Calculated properties

harmonic transition-state theory on RPBE//rev-vdW-DF2 run on reaction Ru(EtCp)2* → Ru(cyclo[C(CHCH3)CHCHCHCH])(EtCp)* + H* on Ru(0001) precovered with 0.6 (EtCp) per nm², 1.59 nm² cell (remark: any barrier to entering the layer is left out; may be too fast, as any rise to the separated fragments isn't counted) finished: decadic logarithm of the reactive sticking coefficient at 300 °C in the absence of blocking by the layer = -17.8
harmonic transition-state theory on rev-vdW-DF2 run on the reaction Si3H8* → SiH3SiH2SiH2* + H* on Mo/Si-terminated tetragonal MoSi2(110) (remark: this method missed its lab check on barriers; it probably has a faster way to split) finished: base-10 logarithm of the reactive sticking coefficient at 300 °C = 0.0
harmonic transition-state theory on rev-vdW-DF2 run on reaction Mo(CH2CHCH2)Cp(CO)2* → Mo(cyclo[CCHCHCHCH])(CH2CHCH2)(CO)2* + H* on Mo(110) precovered with 1.7 CH2CHCH2 per nm², 1.75 nm² cell (remark: this method missed its lab check on clean surfaces' barriers; may be too fast, as any rise to the separated fragments isn't counted) finished: decadic logarithm of the reactive sticking coefficient at 300 °C in the absence of blocking by the layer = 0.0
harmonic transition-state theory on RPBE//rev-vdW-DF2 run on CH3CH(CH3)OH(ads) → CH3CH(CH2)OH(ads) + H(ads) on Ir(111) at a F precoverage of 11.6 nm⁻², 1.03 nm² cell (remark: any barrier to entering the layer is left out; may be too fast, as any rise to the separated fragments isn't counted) finished: decadic logarithm of the reactive sticking coefficient at 300 °C in the absence of blocking by the layer = -3.5